{"compound": "Ba2 Cd1 O6 W1", "space_group": "R-3, No. 148", "method": "PBE0", "magnetic moment [μB per atom]": 0.00}
{"compound": "H2 Li1 V1", "space_group": "P4/mmm, No. 123", "method": "r2SCAN", "magnetic moment [μB per atom]": 0.00}
{"compound": "F2 Li1 O2 Ru1", "space_group": "P-421m, No. 113", "method": "r2SCAN", "magnetic moment [μB per atom]": 0.00}
{"compound": "Gd1 La3 O6", "space_group": "P3m1, No. 156", "method": "r2SCAN", "magnetic moment [μB per atom]": 0.00}
{"compound": "PbAl2Te4", "space_group": "Cccm", "method": "r2SCAN+rVV10", "magnetic moment [μB per atom]": 0.00}
{"compound": "S1 Se1 Th1", "space_group": "P21/m, No. 11", "method": "r2SCAN+rVV10", "magnetic moment [μB per atom]": 0.00}
{"compound": "B2 Co5 Ta3", "space_group": "P4/mbm, No. 127", "method": "PBE", "magnetic moment [μB per atom]": 0.00}
{"compound": "perovskite NaVF3", "method": "PBE", "magnetic moment [μB per atom]": 0.00}